DFT results

Compound; Space group; System; experiment; Method; Remark; Result
ScMgPd₆; No. 123; -; -; SCAN; doubtful: it includes the strain energy of another functional's geometry; heat of formation -0.70 eV/atom
Ba2BiSbO6; R-3; -; -; HSE06; -; calculated minimum direct energy gap 3.977 eV
KLiTa₂O₆; No. 25; -; -; PBEsol; -; heat of formation -2.74 eV/atom
NaAlS₂; No. 160; -; -; HSE06; -; calculated band gap 3.43 eV
Ta4FeCo; I422; +1.5% shear strain between [110] and [001]; -; EAM (force field); -; lowest Γ-point phonon frequency excluding acoustic modes (imaginary reported as negative) 71.14 cm-1
SrMgScPt2; I-4m2; -; -; HSE06; -; heat of formation -0.99 eV/atom
PbZn₃SSe₃; No. 25; constrained to the PbCd₃SSe₃ lattice; -; LDA; -; calculated minimum direct energy gap 1.087 eV
ordered Ba₀.₈Ca₀.₂Se; No. 166; -; -; optB88-vdW; -; electron effective mass 0.38 m_0
SrCaCu₂Si₂; No. 99; -; -; PBEsol; -; ρ(300 K) 23.4 μΩ·cm
Fr₂Mn₂BrCl₅; No. 38; uniaxially strained by +0.8% along [100]; -; HSE06; not the ground state; volume 32.1 Å3/atom
wolframite-type nickel tungsten oxide; -; -3% (100) biaxial strain; -; HSE06; not the ground state; "longest W bond length in the first coordination shell 2.097 Å; out-of-plane strain normal to (100) 3.115 %"
Ca₆MgCd₃Al₂; No. 107; -; -; PBEsol; -; K0 36 GPa
Sr2Se3; I41md; at 2 GPa; -; HSE06; without LO-TO splitting; ω_max(Γ) 274 cm-1
Ca3Ta2O8; R-3m; -; -; LDA; doubtful; direction-averaged hole mass mh (harmonic mean) 2.574 m_0
PtAl₃; No. 63; -; -; HSE06; -; mean density of states in a window of roughly ±0.2 eV centred on EF 0.191 states/eV per atom
KSeO4; P-1; -; -; LDA; -; calculated band gap 3.29 eV
In₃Ga₃As₄Sb₂; No. 156; -; -; PBEsol; -; "elastic modulus C44 24.82 GPa; Poisson's ratio from the Hill-averaged bulk and shear moduli 0.280; Vickers hardness HV from an empirical formula 4.262 GPa; polycrystalline longitudinal elastic wave velocity vl 4.082 km/s; polycrystalline shear wave velocity 2.258 km/s; Debye temperature ΘD from the average sound velocity 248.4 K"
InGaSSe₂; No. 9; -0.5% (010) biaxial strain; -; PBEsol; doubtful; "mean high-frequency relative permittivity 7.701; direction-averaged n(0) 2.775"
HfTaNbSi₆; No. 3; -; -; PBEsol; -; calculated band gap 0.00 eV
CaAu₄Sb₂; No. 166; -; -; optB88-vdW; without LO-TO splitting; ω_max(Γ) 151 cm-1
IrPt₃Rh₄; No. 166; -; -; PBEsol; -; "elastic modulus C33 532.5 GPa; elastic modulus C44 133.2 GPa; highest Gamma-point phonon wavenumber of the calculated cell 236.6 cm-1; ΔE_mix vs. R-3m IrRh and R-3m PtRh 19.50 meV atom⁻¹; Poisson's ratio from the Hill-averaged bulk and shear moduli 0.298; polycrystalline longitudinal elastic wave velocity vl 5.328 km/s"
HfRuCoAl; F-43m; on the lattice of HfRuIrAl; -; r²SCAN; -; "mean distance to the closest neighbouring atom 2.703 Å; mean Co-site bond distance (CN = 8) 2.703 Å"
BeCd4S5; I-4m2; -; -; r²SCAN; -; "lowest Γ-point phonon frequency excluding acoustic modes (imaginary reported as negative) 40.00 cm-1; mean high-frequency relative permittivity 5.432; direction-averaged n(0) 2.331"
NbPt; Amm2; -; -; HSE06; without LO-TO splitting; ω_max(Γ) 216 cm-1
MgHgTeSe; Cm; -; -; LDA; -; electron effective mass 0.08 m_0
Ga4NPAs2; Pm; -; -; MACE-MPA-0 (machine-learned potential); without LO-TO splitting; ω_max(Γ) 409 cm-1
antifluorite dimagnesium silicide; -; uniaxially strained by -1% along [111]; "unstrained Mg2Si (CaF2 type, Fm-3m): a = 6.351 Å (300 K); unstrained Mg2Si (Fm-3m): density = 2 g/cm³ (300 K, X-ray)"; HSE06; -; "a-axis length 6.316 Å; crystallographic density Dx 2.022 g/cm^3; mean distance to the closest neighbouring atom 2.717 Å; d_min(Si–first shell) 2.717 Å; longest Si bond length in the first coordination shell 2.741 Å; ⟨ε⊥⟩ 0.174 %"
Cs2GaCl5; I4mm; -; -; r²SCAN; -; "lowest Γ-point phonon frequency excluding acoustic modes (imaginary reported as negative) 38.51 cm-1; mean high-frequency relative permittivity 2.485; direction-averaged n(0) 1.576; ne − no -0.035"
MgRhSi; No. 189; constrained to the MgRhGa lattice; -; r²SCAN; -; "phonon-induced electrical resistivity parallel to the basal plane at 300 K 97.72 μΩ·cm; phonon-limited resistivity along the c axis at 300 K 51.67 μΩ·cm; λep 1.059; electronic mean free path ℓ at 300 K 3.097 nm"
LiNbOsGe; No. 216; -; -; N12; -; "lowest Γ-point phonon frequency excluding acoustic modes (imaginary reported as negative) 196.0 cm-1; mean high-frequency relative permittivity 24.33; direction-averaged n(0) 4.933; ne − no 0.000"
lithium zinc orthophosphate; No. 82; uniaxially strained by +1% along [100]; -; r²SCAN+D3(BJ)-ATM; -; "mean high-frequency relative permittivity 2.593; direction-averaged n(0) 1.610"
PbSn2ZnSe2S2; Cm; -; -; PBEsol; -; "direction-averaged hole mass mh (harmonic mean) 0.271 m_0; GH 15.51 GPa; modulus of elasticity (Hill average) 40.55 GPa; highest Gamma-point phonon wavenumber of the calculated cell 267.1 cm-1; ΔE_mix vs. Cm PbSn₂ZnS₄ and Cm PbSn₂ZnSe₄ 6.396 meV atom⁻¹; Poisson's ratio from the Hill-averaged bulk and shear moduli 0.307"